First-principles data

With r2SCAN+rVV10, we obtain for CaSn2S4 [Pnma] a nearest neighbours (Sn–S) of 2.37 Å and a nearest neighbours (Ca–S) of 2.78 Å.